Simulation summary

SnSi4C5 [P3m1] by DFT-PBEsol => transverse acoustic velocity v_T in polycrystalline form 5.975 km s⁻¹, Θ_D (elastic) 872.0 K
TiSnAs2Te2 [#44] by r2SCAN+rVV10 => D(E) averaged from about 0.2 eV below to about 0.2 eV above E_F 0.544 states/eV per atom